Crystal  Case  Theory  Remark  Band shift ΔE in cation layer 7 (defective minus pristine, Fermi levels aligned) [eV]  Band shift ΔE in cation layer 8 (defective minus pristine, Fermi levels aligned) [eV]
a shorted capacitor of polar (Pca21) Hf0.5Zr0.5O2 (001) between W(110) electrodes  8 cation planes thick, ordered alloy, bcc W strained to fit the film, abrupt single-domain model, polarization counted from cubic fluorite, polarized from bottom to top, with one O moved from the film's outermost layer into the electrode at the top interface, one per 79 Å², neutral cell, planes counted from the interface that the polarization points away from  r²SCAN+rVV10  not checked against measurements  -0.15  -0.04
zero-bias MIM junction of FE Hf0.5Zr0.5O2(001) (Pca2_1) with Rh(110) on both sides  8 cation planes thick, ordered alloy, fcc Rh strained to fit the film, abrupt single-domain model, polarization counted from cubic fluorite, polarized from bottom to top, with one O vacancy in the outermost layer at the top interface, one per 79 Å², neutral cell, planes counted from the interface that the polarization points away from  r²SCAN+rVV10  not checked against measurements  -0.29  -0.14
zero-bias MIM junction of FE Hf0.5Zr0.5O2(001) (Pca2_1) with Mo(110) on both sides  8 cation planes thick, ordered alloy, bcc Mo strained to fit the film, abrupt single-domain model, polarization counted from cubic fluorite, polarized from bottom to top, with one O moved from the film's outermost layer into the electrode at the bottom interface, one per 79 Å², neutral cell, planes counted from the interface that the polarization points away from  r²SCAN+rVV10  not checked against measurements; the moved atom left the layer that it was put in  0.00  0.00
polar o-phase (Pca21) Hf0.5Zr0.5O2(001) with RhAl(110) top and bottom contacts shorted together  8 cation planes thick, ordered alloy, CsCl-type RhAl strained to fit the film, abrupt single-domain model, polarization counted from cubic fluorite, polarized from bottom to top, with one O moved from the film's outermost layer into the electrode at the bottom interface, one per 79 Å², neutral cell, planes counted from the interface that the polarization points away from  r²SCAN+rVV10  not checked against measurements; an electrode reconstructed  -0.01  0.00
zero-bias MIM junction of FE Hf0.5Zr0.5O2(001) (Pca2_1) with Pt(110) on both sides  8 cation planes thick, ordered alloy, fcc Pt strained to fit the film, abrupt single-domain model, polarization counted from cubic fluorite, polarized from bottom to top, with one O moved from the film's outermost layer into the electrode at the top interface, one per 79 Å², neutral cell, planes counted from the interface that the polarization points away from  r²SCAN+rVV10  not checked against measurements; the electrode is strained by up to 5.7%; an electrode reconstructed; the defect is spread over several sites  -0.25  -0.20
polar o-phase (Pca21) Hf0.5Zr0.5O2(001) with CoAl(110) top and bottom contacts shorted together  8 cation planes thick, ordered alloy, CsCl-type CoAl strained to fit the film, abrupt single-domain model, polarization counted from cubic fluorite, polarized from bottom to top, with one O moved from the film's outermost layer into the electrode at the bottom interface, one per 79 Å², neutral cell, planes counted from the interface that the polarization points away from  r²SCAN+rVV10  not checked against measurements; the electrode is strained by up to 6.9%  0.00  -0.01
parallel-plate capacitor of wurtzite-type AlN(0001) with both Al(111) plates grounded  8 cation planes thick, fcc Al strained to fit the film, abrupt single-domain model, polarized from bottom to top, with one N moved from the film's outermost layer into the electrode at the bottom interface, one per 58 Å², neutral cell, planes counted from the interface that the polarization points away from  r²SCAN+rVV10  not checked against measurements; an electrode reconstructed  -0.04  0.00